Calculated properties

unfunctionalized TiN(100), ordered monolayer of the carboxylic acid C13H10O2 (R-COOH → RCOO* + ½ H2, R = biphenyl-4-yl), 3.2 molecules/nm², 2 per cell / rev-vdW-DF2 / average number of bonds anchoring the adsorbate to the surface 2 per molecule / bond length ⟨r(O_mol–Ti_surf)⟩ 2.08 Å
bare (111)-oriented copper surface, ordered monolayer of the thiol C2H6S (R-SH → RS* + ½ H2, R = ethyl), 3.64 molecules/nm², 1 per cell / rev-vdW-DF2 (remark: without the metal adatoms that real thiolates bind) / average number of bonds anchoring the adsorbate to the surface 3 per molecule / bond length ⟨r(S_mol–Cu_surf)⟩ 2.47 Å